At the LDA level, (La, Al) co-doped Ruddlesden-Popper Sr₅Ti₄O₁₃ (1 La on Sr sites and 1 Al on Ti sites per 2 formula units) (most stable ordering found, fully relaxed to zero stress, space group C2, a ≤ b in the undistorted Ruddlesden-Popper cell) (remark: not checked against measurements; functionals disagree on whether it's polar; the cell is polar, so this may be a frozen ferroelectric's response; its symmetry isn't settled; includes local shifts around the defects) shows an ionic polarization from formal charges of 1.1 μC/cm².
According to PBEsol, perovskite CaTiO3 with 1 Na for Ca and 1 Ta for Ti in 8 formula units (one quasi-random cell, stress-free, space group P1, pseudocubic axes a ≤ b ≤ c) (remark: not checked against measurements; the perovskite cell's tilts and polarity may come from its cation order; the cell is polar, so this may be a frozen ferroelectric's response; includes local shifts around the defects) has an ionic polarization from formal charges of 12.2 μC/cm².
According to LDA, a (110) superlattice of perovskite SrTiO3 and SrHfO3 (2 and 2 cation planes in turn, stress-free, space group Pc, pseudocubic axes a ≤ b) (remark: not checked against measurements; the cell is polar, so this may be a frozen ferroelectric's response; omits the quantum motion that keeps real SrTiO3 non-polar) has an ionic polarization from formal charges of 10.8 μC/cm².
According to r²SCAN+rVV10, Ruddlesden-Popper Sr4Ti3O10 with 1 La for Sr and 1 Na for Sr in 2 formula units (lowest arrangement found, stress-free, space group P1, the ideal Ruddlesden-Popper cell's axes a ≤ b) (remark: not checked against measurements; the Ruddlesden-Popper cell can't hold tilts that may lower it; the cell is polar, so this may be a frozen ferroelectric's response; includes local shifts around the defects) has an ionic polarization from formal charges of 3.8 μC/cm².